DFT results

We ran r2SCAN + transition-state theory with a kT/h prefactor on a Si dangling bond (backed by three O) near the interface of SiO2 on the polar faces of 4H-SiC (4.6 Å into the amorphous SiO2 from interface 1, the Si face, (0001), of 4H-SiC against SiO2, total charge 0, reaction: Si• + HCl → Si-Cl + H) (remark: one path at one site in one model; not checked against measurements) and found that its decadic logarithm of the forward rate constant in 1/s, corrected for zero-point energy, at 125 °C is 9.0, its decadic logarithm of the forward rate constant in 1/s, corrected for zero-point energy, at 400 °C is 10.8, its log10 kr (s⁻¹, ZPE-corrected, T = 125 °C) is 5.1 and its log10 kr (s⁻¹, ZPE-corrected, T = 400 °C) is 8.5. We ran r2SCAN+rVV10 + transition-state theory with a kT/h prefactor on an N dangling bond (backed by two Ga and one Al) near the interface of Si3N4 on the polar faces of Al0.25Ga0.75N (1.0 Å into the Al0.25Ga0.75N from interface 2, the N face, (000-1), of Al0.25Ga0.75N against Si3N4, total charge 0, reaction: N-H + H′2 → N-H′ + HH′) (remark: one path at one site in one model; an end point may not be fully relaxed; more than one step, with one saddle converged; not checked against measurements) and found that its decadic logarithm of the forward rate constant in 1/s, corrected for zero-point energy, at 125 °C is -6.8 and its decadic logarithm of the forward rate constant in 1/s, corrected for zero-point energy, at 400 °C is 1.5. We ran HISS + transition-state theory with a kT/h prefactor on O vacancy in the vicinity of the a-In3GaZn2O8/a-HfO2 interface (0.5 Å into the amorphous In3GaZn2O8 from interface 1, total charge 0, reaction: the O vacancy + H2 → 2 H on its cations) (remark: one path at one site in one model; not checked against measurements) and found that its decadic logarithm of the forward rate constant in 1/s, corrected for zero-point energy, at 125 °C is 1.3, its decadic logarithm of the forward rate constant in 1/s, corrected for zero-point energy, at 400 °C is 6.3, its log10 kr (s⁻¹, ZPE-corrected, T = 125 °C) is -1.5 and its log10 kr (s⁻¹, ZPE-corrected, T = 400 °C) is 4.6. We ran r2SCAN+rVV10 + transition-state theory with a kT/h prefactor on Si dangling bond with two N and one O back bonds near the Si(001)/Si4O5N2 interface (1.9 Å into the amorphous Si4O5N2 from interface 1, total charge 0, reaction: Si-H + H2O → Si-OH + H2) (remark: one path at one site in one model; not checked against measurements) and found that its decadic logarithm of the forward rate constant in 1/s, corrected for zero-point energy, at 125 °C is -8.1, its decadic logarithm of the forward rate constant in 1/s, corrected for zero-point energy, at 400 °C is 0.7, its log10 kr (s⁻¹, ZPE-corrected, T = 125 °C) is -18.8 and its log10 kr (s⁻¹, ZPE-corrected, T = 400 °C) is -5.6. We ran r2SCAN + transition-state theory with a kT/h prefactor on Si dangling bond back-bonded to two Si and one O near the interface of the HfO2/SiO2/Si(001) stack (0.5 Å into the Si from interface 4, the lower (001) face of Si against SiO2, total charge 0, reaction: among the atoms of Si-H + HF, a step that breaks Si-H, O-H and Hf-F and forms Si-F, Hf-H and H-H) (remark: one path at one site in one model; a more direct path may be much lower; the start differs between HSE06 and r2SCAN; not checked against measurements) and found that its decadic logarithm of the forward rate constant in 1/s, corrected for zero-point energy, at 125 °C is -6.2 and its decadic logarithm of the forward rate constant in 1/s, corrected for zero-point energy, at 400 °C is 1.8. When an O vacancy near the interface of amorphous Al2O3 on bixbyite In2O3(001) (0.0 Å into the bixbyite In2O3 from interface 1, total charge +1, reaction: H in the O vacancy → the vacancy + H on a nearby anion) is calculated with r2SCAN + transition-state theory with a kT/h prefactor (remark: one path at one site in one model; not checked against measurements), the decadic logarithm of the forward rate constant in 1/s, corrected for zero-point energy, at 125 °C is -11.0 and the decadic logarithm of the forward rate constant in 1/s, corrected for zero-point energy, at 400 °C is -1.0. When regular network O atom close to the interface of amorphous Al2O3 on amorphous InGaZn4O7 (3.0 Å into the amorphous Al2O3 from interface 1, total charge +1, reaction: O-H → H on another O, sought towards the channel's middle) is calculated with HSE06 + transition-state theory with a kT/h prefactor (remark: one path at one site in one model; not checked against measurements), the decadic logarithm of the forward rate constant in 1/s, corrected for zero-point energy, at 125 °C is 9.7, the decadic logarithm of the forward rate constant in 1/s, corrected for zero-point energy, at 400 °C is 11.3, the log10 kr (s⁻¹, ZPE-corrected, T = 125 °C) is -7.3 and the log10 kr (s⁻¹, ZPE-corrected, T = 400 °C) is 1.2. We ran r2SCAN + transition-state theory with a kT/h prefactor on an unsaturated bond on a Si atom bonded to three O atoms, close to the interface of SiO2 on Si0.75Ge0.25(110) strained to match Si (4.3 Å into the amorphous SiO2 from interface 2, total charge 0, reaction: Si• + HF → Si-F + H) (remark: one path at one site in one model; not checked against measurements) and found that its decadic logarithm of the forward rate constant in 1/s, corrected for zero-point energy, at 125 °C is 6.0, its decadic logarithm of the forward rate constant in 1/s, corrected for zero-point energy, at 400 °C is 9.1, its log10 kr (s⁻¹, ZPE-corrected, T = 125 °C) is -9.2 and its log10 kr (s⁻¹, ZPE-corrected, T = 400 °C) is 0.0. When an As DB (backed by 2 Ga) near the Al2O3/GaAs(001) interface (As-terminated GaAs) (0.7 Å into the GaAs from interface 1, the upper As-terminated (001) face of GaAs against Al2O3, total charge 0, reaction: As• + H2 → As-H + H) is calculated with HSE06 + transition-state theory with a kT/h prefactor (remark: one path at one site in one model; a route with other bond changes is lower; the released atom ends up bonded, not free; not checked against measurements), the decadic logarithm of the forward rate constant in 1/s, corrected for zero-point energy, at 125 °C is 7.6 and the decadic logarithm of the forward rate constant in 1/s, corrected for zero-point energy, at 400 °C is 10.0. We ran r2SCAN + transition-state theory with a kT/h prefactor on a Si dangling bond (backed by one Ge, one O and one Si) near the interface of HfO2/SiO2 on Si0.5Ge0.5(001) strained to Si (0.4 Å into the Si0.5Ge0.5 from interface 4, the lower (001) face of Si0.5Ge0.5 against SiO2, total charge +1, reaction: Si-H + H in a bond of the channel → bare Si + H2) (remark: one path at one site in one model; the same calculation in HSE06 missed its lab check) and found that its decadic logarithm of the forward rate constant in 1/s, corrected for zero-point energy, at 125 °C is -1.1, its decadic logarithm of the forward rate constant in 1/s, corrected for zero-point energy, at 400 °C is 4.9, its log10 kr (s⁻¹, ZPE-corrected, T = 125 °C) is 1.9 and its log10 kr (s⁻¹, ZPE-corrected, T = 400 °C) is 6.6. We ran HSE06 + transition-state theory with a kT/h prefactor on an O dangling bond (backed by one Ge) near the interface of GeO2 on Ge(001) (5.0 Å into the amorphous GeO2 from interface 2, total charge 0, reaction: O-H + H′2 → O-H′ + HH′) (remark: one path at one site in one model; not checked against measurements) and found that its decadic logarithm of the forward rate constant in 1/s, corrected for zero-point energy, at 125 °C is -23.0, its decadic logarithm of the forward rate constant in 1/s, corrected for zero-point energy, at 400 °C is -8.1, its log10 kr (s⁻¹, ZPE-corrected, T = 125 °C) is -23.0 and its log10 kr (s⁻¹, ZPE-corrected, T = 400 °C) is -8.1. When an N dangling bond (backed by two Si) near the interface of Si3N4 on Si(001) (0.1 Å into the Si from interface 2, total charge 0, reaction: N-H → bare N + H in a nearby bond) is calculated with HISS + transition-state theory with a kT/h prefactor (remark: one path at one site in one model; not checked against measurements), the decadic logarithm of the forward rate constant in 1/s, corrected for zero-point energy, at 125 °C is -22.1, the decadic logarithm of the forward rate constant in 1/s, corrected for zero-point energy, at 400 °C is -7.6, the log10 kr (s⁻¹, ZPE-corrected, T = 125 °C) is -0.5 and the log10 kr (s⁻¹, ZPE-corrected, T = 400 °C) is 5.2. When oxygen vacancy (V_O) close to the interface between amorphous SiO2 and amorphous InGaZnO4 (model 2) (5.4 Å into the amorphous SiO2 from interface 1, total charge 0, reaction: Si-Si + H2O → Si-OH + H-Si) is calculated with HISS + transition-state theory with a kT/h prefactor (remark: one path at one site in one model; may include a change elsewhere in the stack; not checked against measurements), the decadic logarithm of the forward rate constant in 1/s, corrected for zero-point energy, at 125 °C is -19.4, the decadic logarithm of the forward rate constant in 1/s, corrected for zero-point energy, at 400 °C is -6.0, the log10 kr (s⁻¹, ZPE-corrected, T = 125 °C) is -21.1 and the log10 kr (s⁻¹, ZPE-corrected, T = 400 °C) is -7.0. When regular network O atom close to the interface of amorphous Al2O3 on amorphous InGa3Zn2O8 (1.2 Å into the amorphous Al2O3 from interface 2, total charge +1, reaction: O-H → H on another O, sought towards the channel's middle) is calculated with HSE06 + transition-state theory with a kT/h prefactor (remark: one path at one site in one model; not checked against measurements), the decadic logarithm of the forward rate constant in 1/s, corrected for zero-point energy, at 125 °C is 3.2 and the decadic logarithm of the forward rate constant in 1/s, corrected for zero-point energy, at 400 °C is 7.4. We ran RPBE + transition-state theory with a kT/h prefactor on a Si dangling bond (backed by two Ge and one O) near the interface of HfO2/SiO2 on Si0.75Ge0.25(001) strained to Si (0.4 Å into the Si0.75Ge0.25 from interface 4, the lower (001) face of Si0.75Ge0.25 against SiO2, total charge 0, reaction: Si-H → bare Si + H on a nearby anion) (remark: one path at one site in one model; no saddle lies above both ends; the same calculation in HSE06 missed its lab check) and found that its decadic logarithm of the forward rate constant in 1/s, corrected for zero-point energy, at 125 °C is -15.7 and its decadic logarithm of the forward rate constant in 1/s, corrected for zero-point energy, at 400 °C is -3.8. We ran HSE06 + transition-state theory with a kT/h prefactor on a Si dangling bond (backed by three O) near the interface of SiO2 on Si(001) (model 2) (2.6 Å into the amorphous SiO2 from interface 1, total charge 0, reaction: Si-H → bare Si + H on a nearby anion) (remark: one path at one site in one model; this method missed its lab check) and found that its decadic logarithm of the forward rate constant in 1/s, corrected for zero-point energy, at 125 °C is -31.7 and its decadic logarithm of the forward rate constant in 1/s, corrected for zero-point energy, at 400 °C is -13.3. We ran r2SCAN+rVV10 + transition-state theory with a kT/h prefactor on a vacant O site near the amorphous HfO2/monolayer MoS2 interface (3.1 Å into the amorphous HfO2 from interface 1, total charge +1, reaction: H in the O vacancy → the vacancy + H on a nearby anion) (remark: one path at one site in one model; not checked against measurements) and found that its decadic logarithm of the forward rate constant in 1/s, corrected for zero-point energy, at 125 °C is -17.7 and its decadic logarithm of the forward rate constant in 1/s, corrected for zero-point energy, at 400 °C is -4.9. When a dangling bond on a twofold-coordinated N atom (two Si neighbors) close to the SiO2/Si3N4 interface (4.9 Å into the amorphous Si3N4 from interface 1, total charge 0, reaction: N-H → bare N + H on a nearby anion) is calculated with r2SCAN + transition-state theory with a kT/h prefactor (remark: one path at one site in one model; not checked against measurements), the decadic logarithm of the forward rate constant in 1/s, corrected for zero-point energy, at 125 °C is -11.8, the decadic logarithm of the forward rate constant in 1/s, corrected for zero-point energy, at 400 °C is -1.5, the log10 kr (s⁻¹, ZPE-corrected, T = 125 °C) is 10.0 and the log10 kr (s⁻¹, ZPE-corrected, T = 400 °C) is 11.4. We ran HSE06 + transition-state theory with a kT/h prefactor on regular network O atom close to the interface of amorphous HfO2 on amorphous InGa3Zn2O8 (1.7 Å into the amorphous InGa3Zn2O8 from interface 2, total charge +1, reaction: O-H → H on another O, sought towards the channel's middle) (remark: one path at one site in one model; not checked against measurements) and found that its decadic logarithm of the forward rate constant in 1/s, corrected for zero-point energy, at 125 °C is 8.1, its decadic logarithm of the forward rate constant in 1/s, corrected for zero-point energy, at 400 °C is 10.3, its log10 kr (s⁻¹, ZPE-corrected, T = 125 °C) is 0.1 and its log10 kr (s⁻¹, ZPE-corrected, T = 400 °C) is 5.6. We ran r2SCAN+rVV10 + transition-state theory with a kT/h prefactor on an unsaturated bond on a Ge atom bonded to three other Ge atoms, close to the interface of Al2O3 on Ge(001) (0.6 Å into the Ge from interface 2, the lower (001) face of Ge against Al2O3, total charge 0, reaction: Ge• + H2 → Ge-H + H) (remark: one path at one site in one model; the released atom ends up bonded, not free; an end point may not be fully relaxed; not checked against measurements) and found that its decadic logarithm of the forward rate constant in 1/s, corrected for zero-point energy, at 125 °C is -2.5 and its decadic logarithm of the forward rate constant in 1/s, corrected for zero-point energy, at 400 °C is 4.0. When an unsaturated bond on a Ge atom bonded to three other Ge atoms, close to the interface of SiO2 on Ge(001) (0.7 Å into the Ge from interface 1, total charge 0, reaction: Ge• + HF → Ge-F + H) is calculated with r2SCAN + transition-state theory with a kT/h prefactor (remark: one path at one site in one model; the released atom ends up bonded, not free; an end point may not be fully relaxed; not checked against measurements), the decadic logarithm of the forward rate constant in 1/s, corrected for zero-point energy, at 125 °C is -6.9, the decadic logarithm of the forward rate constant in 1/s, corrected for zero-point energy, at 400 °C is 1.4, the log10 kr (s⁻¹, ZPE-corrected, T = 125 °C) is -0.9 and the log10 kr (s⁻¹, ZPE-corrected, T = 400 °C) is 5.0. When O vacancy in the vicinity of the a-InGaZn4O7/a-HfO2 interface (0.2 Å into the amorphous HfO2 from interface 1, total charge +1, reaction: H in the O vacancy → the vacancy + H on a nearby anion) is calculated with HSE06 + transition-state theory with a kT/h prefactor (remark: one path at one site in one model; not checked against measurements), the decadic logarithm of the forward rate constant in 1/s, corrected for zero-point energy, at 125 °C is -14.3 and the decadic logarithm of the forward rate constant in 1/s, corrected for zero-point energy, at 400 °C is -2.9. We ran r2SCAN+rVV10 + transition-state theory with a kT/h prefactor on O vacancy in the vicinity of the a-SiO2/a-La2O3 interface (1.8 Å into the amorphous La2O3 from interface 1, total charge 0, reaction: the O vacancy + H2 → 2 H on its cations) (remark: one path at one site in one model; a lower spin state wasn't relaxed; not checked against measurements) and found that its decadic logarithm of the forward rate constant in 1/s, corrected for zero-point energy, at 125 °C is 10.8 and its decadic logarithm of the forward rate constant in 1/s, corrected for zero-point energy, at 400 °C is 11.9. When an O vacancy near the interface of amorphous HfO2 on amorphous SiO2 (5.4 Å into the amorphous SiO2 from interface 1, total charge +1, reaction: Si-H-Si → Si-Si + H on a nearby anion) is calculated with HISS + transition-state theory with a kT/h prefactor (remark: one path at one site in one model; not checked against measurements), the decadic logarithm of the forward rate constant in 1/s, corrected for zero-point energy, at 125 °C is -15.1, the decadic logarithm of the forward rate constant in 1/s, corrected for zero-point energy, at 400 °C is -3.4, the log10 kr (s⁻¹, ZPE-corrected, T = 125 °C) is -16.5 and the log10 kr (s⁻¹, ZPE-corrected, T = 400 °C) is -4.2.